Simulation summary

With r2SCAN+SOC, we obtain for a neutral P-on-Se antisite (site 6 of 6) in YTlP2Se6 (P21) (40-atom cell, from the pure elements) (remark: doubtful: it includes the strain energy of another functional's geometry) a defect formation energy of 2.08 eV.
Calculations on V$_{Cu}$ (q = 0) (next to 4 Cu, 4 Pd and 4 Pt) in Pt$_{2}$PdCu$_{3}$ (P4/mmm) (54-atom supercell, referenced to the pure elements) with r2SCAN yield a defect formation energy of 1.41 eV.
Calculations on a neutral V vacancy (site 1 of 4) in V15Pt (Pm-3m) (32-atom cell, V-rich) with rMS-RPBEl (remark: doubtful: it includes the strain energy of another functional's geometry) yield a defect formation energy of 2.77 eV.
With HSE06, we obtain for V$_{Ca}$ (q = 0) (site 2 of 2) in SrCa$_{2}$YPt (P4/mmm) (30-atom supercell, referenced to the pure elements) (remark: doubtful: it includes the strain energy of another functional's geometry) a defect formation energy of 1.25 eV.
Calculations on V$_{Ga}$ (q = 0) (next to 1 N) in Ga$_{5}$NAs$_{4}$ (Imm2) (30-atom supercell, referenced to the pure elements) with OFR2 (remark: doubtful: it includes the strain energy of another functional's geometry) yield a defect formation energy of 3.36 eV.
Calculations on V$_{As}$ (q = 0) (site 3 of 4) in In$_{5}$Ga$_{3}$As$_{4}$Sb$_{4}$ (P1) (32-atom supercell, referenced to the pure elements) with HSE06 (remark: doubtful: it includes the strain energy of another functional's geometry) yield a defect formation energy of 2.25 eV.
Calculations on Co$_{Mo}$ (q = 0) in MoCo$_{5}$PtAl (Amm2) (32-atom supercell, referenced to the pure elements) with PET-OMat-S (machine-learned potential) yield a defect formation energy of 0.35 eV.
Calculations on V$_{Br}$ (q = 0) (site 1 of 3) in Rb$_{3}$Mn$_{2}$Br$_{7}$ (I4/mmm) (24-atom supercell, referenced to the pure elements) with r2SCAN+rVV10 (remark: not the ground state) yield a defect formation energy of 3.83 eV.
Calculations on a neutral Pd vacancy in RhPd3 (Pm-3m) (32-atom cell, Rh-rich) with BEEF-vdW yield a defect formation energy of 1.41 eV.
Calculations on V$_{Ru}$ (q = 0) in Hf$_{2}$RuGe$_{2}$ (P4/mbm) (30-atom supercell, referenced to the pure elements) with rev-vdW-DF2 (remark: doubtful: it includes the strain energy of another functional's geometry) yield a defect formation energy of 1.96 eV.
Calculations on V$_{O}$ (q = 0) (site 3 of 5) in Lu$_{2}$GeSiO$_{7}$ (Cm) (33-atom supercell, referenced to the pure elements) with BLYP+D3 (remark: doubtful: it includes the strain energy of another functional's geometry) yield a defect formation energy of 3.44 eV.
Calculations on V$_{Cu}$ (q = 0) in Nb$_{2}$Cu$_{3}$Al (P6$_{3}$/mmc) (36-atom supercell, referenced to the pure elements) with PBEsol yield a defect formation energy of 1.78 eV.